Simulation summary

With HSE06 hybrid DFT, we obtain for rhombohedral In5Ga2P5As2 [R3m] (under 2 GPa) a lattice constant a of 4.089 Å, a lattice constant c of 70.34 Å, a density of 4.980 g/cm³, a mean distance to the nearest neighbour of 2.466 Å, a shortest distance from P to its first shell of neighbours of 2.346 Å and a longest distance from P to its first shell of neighbours of 2.539 Å.
Calculations on orthorhombic Cd2ZnS2Se [Imm2] with r2SCAN meta-GGA yield a lattice constant a of 4.095 Å, a lattice constant b of 12.23 Å, a lattice constant c of 5.841 Å, a density of 4.917 g/cm³ and a mean distance to the nearest neighbour of 2.425 Å.